Calculated properties

Crystal, Space group, Method, Remark, Result
Ba2CuZnSn2, #187, DFT (r2SCAN), -, ΔE_f -0.54 eV per atom
BaPdZn, #187, DFT (r2SCAN), -, avg. Bader charge (Ba) 1.22 e; avg. Bader charge (Pd) -1.06 e; avg. Bader charge (Zn) -0.16 e
Mg3Rh2, I4/mmm, DFT (r2SCAN), -, elastic stiffness constant C11 167 GPa; elastic stiffness constant C12 73.2 GPa; elastic stiffness constant C13 68.7 GPa; elastic stiffness constant C33 85.5 GPa; elastic stiffness constant C44 64.8 GPa; elastic stiffness constant C66 71.8 GPa
Rh4IrGa5, #123, DFT (r2SCAN), -, avg. Bader charge (Rh) -0.66 e; avg. Bader charge (Ir) -0.91 e; avg. Bader charge (Ga) 0.71 e
CuSe3O9, #9, DFT (r2SCAN), -, conduction-band effective mass 10.00 m₀
FePd6Au, #123, DFT (r2SCAN), -, density of states at the Fermi level with spin-orbit coupling 0.78 per eV per atom
SrCuSbS3, P21/m, DFT (r2SCAN), -, conduction-band effective mass 0.43 m₀
NaRu2(P2O7)2, #2, DFT (r2SCAN), -, saturation magnetic polarisation J_s 0.14 T; spin polarization at E_F -100 %
CdZnSe2, #31, r2SCAN+rVV10, -, K/μ 2.96; longitudinal elastic wave velocity (v_l) 3.96 km s⁻¹; transverse sound velocity 1.91 km s⁻¹; average sound velocity 2.15 km s⁻¹; Debye temp. 218 K; theoretical minimum κ_L 0.50 W m-1 K-1
Zr6C2N, P42/mnm, DFT (r2SCAN), -, Fermi-level density of states 0.65 per eV per atom
LaPdZn, #62, DFT (r2SCAN), -, volume per atom 21.5 Å³ per atom
In4As3P, #25, r2SCAN+rVV10, -, energy offset between the first and second valence bands 0.00 eV
MnTa2(P2O7)3, #14, r2SCAN+U, -, valence band effective density of states N_v at 300 K 1.1e+21 cm⁻³; splitting between the top valence band and the next same-spin band 0.00 eV; energy separation between the spin-up and spin-down valence-band maxima 2.26 eV
NdYS3, #62, DFT (r2SCAN), -, volume per atom 22.8 Å³ per atom
Tl3Mn2Br2Cl5, #139, r2SCAN+U+rVV10, -, m_n* parallel to the (001) plane 0.39 m₀; m_e* along c 9.7 m₀
Rb2HgCdSb2, #187, r2SCAN+rVV10, "metallic, and in good metals electrons carry most of the heat", K/μ 1.55; longitudinal elastic wave velocity (v_l) 2.92 km s⁻¹; transverse sound velocity 1.72 km s⁻¹; average sound velocity 1.91 km s⁻¹; Debye temp. 172 K; theoretical minimum κ_L 0.32 W m-1 K-1
Sr4Ag2O, #139, DFT (r2SCAN), -, ΔE_f -0.94 eV per atom
C12H12Cl4CuN2, P-1, r2SCAN+rVV10, -, band-gap shift per unit pressure 31.6 meV/GPa; calculated bandgap volume deformation potential α_V -0.53 eV; calculated hydrostatic deformation potential of the lowest direct gap (dE/d ln V) -0.59 eV; bulk modulus 16.7 GPa
C26H34Cl2N6O4, #2, r2SCAN+rVV10, -, energy offset between the first and second valence bands 0.08 eV
V7Si, #139, DFT (r2SCAN), "metallic, and in good metals electrons carry most of the heat", electronic part of the thermal conductivity at 300 K derived from the electrical resistivity via the W–F law 8.7 W m-1 K-1; K/μ 3.57; longitudinal elastic wave velocity (v_l) 6.68 km s⁻¹; transverse sound velocity 3.01 km s⁻¹; average sound velocity 3.40 km s⁻¹; Debye temp. 429 K; theoretical minimum κ_L 1.3 W m-1 K-1
In5Ga2Sn5, #12, DFT (r2SCAN), -, first-neighbor distance r(Ga–Sn) 2.93 Å; first-neighbor distance r(In–Ga) 3.06 Å; first-neighbor distance r(In–Sn) 3.13 Å
Ca7In10, #166, DFT (r2SCAN), -, "plasma frequency ω_p 2.79 eV; Fermi-surface rms average of v_F 4.48 ×10⁵ m/s; resistivity–mean free path product (ρλ) 34.3 ×10⁻¹⁶ Ω m²; ω_p,min 2.62 eV; largest intraband plasma frequency 2.87 eV; figure of merit ρλ along the optimal transport axis 33.6 ×10⁻¹⁶ Ω m²"
BaNb2Xe5F22, #69, DFT (r2SCAN), -, avg. Bader charge (Ba) 1.82 e; avg. Bader charge (Nb) 3.16 e; avg. Bader charge (Xe) 1.26 e; avg. Bader charge (F) -0.66 e
Cs2SnSe3, #12, r2SCAN+rVV10, -, elastic stiffness constant C46 -0.5 GPa